Pt2 Se5 Te1 Zr1 (Cm, no. 8), 2D sheet, 1 layer
functional: optB88-vdW
remark: doubtful
ionization potential: 5.24 eV

Ba4 Bi2 S1 (C2/m, no. 12)
functional: PET-OMat-S+D3(BJ) (machine-learned potential)
formation energy: -1.20 eV/atom

Ca6 N1 S1 Sn2 (Fm-3m, no. 225), indium dopant on a tin site, 1 in 8
functional: DFT-PBEsol
density of states within about 0.4 eV of the Fermi level: 0.490 states/eV per atom

Hf1 S1 Te7 Zr3 (P3m1, no. 156), lutetium dopant on a hafnium site, 1 in 4
functional: rVV10
density of states within about 0.4 eV of the Fermi level: 0.288 states/eV per atom

orthorhombic perovskite lanthanum gallium oxide
functional: DFT-PBEsol
lattice constant a: 5.497 Å
lattice constant b: 7.767 Å
lattice constant c: 5.500 Å
measured: a = 3.875 Å (perovskite, on the paper's own axes)

Mg3Pd12Ga (P4/mmm), neutral N interstitial, 32-atom cell, from the pure elements
functional: hybrid DFT (HSE06)
remark: doubtful: it includes the strain energy of another functional's geometry
formation energy: 1.55 eV

Ga1 Ge1 Mn1(100) (I4/mmm, no. 139), 7.8 Å film
functional: DFT (LDA)
remark: doubtful
spin polarisation near the Fermi level: -32.04 %

CsCl2 (P-1), neutral Cs vacancy, 30-atom cell
functional: DFT (LDA)
net spin moment of the cell: 0.999 μB
largest spin moment on one atom: 0.307 μB

ordered Sn0.2Ge0.8 (Cm, no. 8), neutral germanium vacancy (site 3 of 8), 30-atom cell, Ge-rich
functional: DFT (LDA)
remark: doubtful: a label or description may not fit the structure that was computed
formation energy: 1.89 eV

In3 Zn2(100) (P4/mbm, no. 127), 3.6 Å film
functional: DFT (r2SCAN)
mean distance to the nearest neighbour: 2.713 Å
distance between the film's outermost nuclei: 1.842 Å
shortest distance between two atoms: 2.547 Å

Mg1 Ti5(11-20) (P-6m2, no. 187), 7.3 Å film
functional: DFT (LDA)
work function: 3.33 eV

CuCd2GaTe4 (I-42m)
functional: DFT (r2SCAN)
electron effective mass: 0.08 m_e

Cs2 Pd1 Sb2(010) (Cmcm, no. 63), 22.6 Å film
functional: PET-OMat-S (machine-learned potential)
surface energy: 0.11 J/m2

Cr2 Mo1 N4 W1 (P3m1, no. 156)
functional: DFT-PBEsol
elastic constant C33: 819.1 GPa
elastic constant C44: 226.3 GPa
Poisson's ratio (Hill average): 0.241

Ga3AlPSb3 (Amm2), Se substituting for Sb (next to 4 Ga), 1 in 12
functional: rVV10
remark: doubtful: it includes the strain energy of another functional's geometry
substitution energy: -0.48 eV

Zn6S4SeTe (Cm), neutral S vacancy (site 3 of 4), 36-atom cell, from the pure elements
functional: DFT (LDA)
remark: doubtful: it includes the strain energy of another functional's geometry
formation energy: 4.18 eV